Computed values

At the DFT (LDA) level, an As-on-Se substitution (4-fold site) in CuBiSe₂ [Pnma] (sublattice concentration 1/16) (remark: doubtful: it includes the strain energy of another functional's geometry) shows a ΔE_sub of 0.94 eV.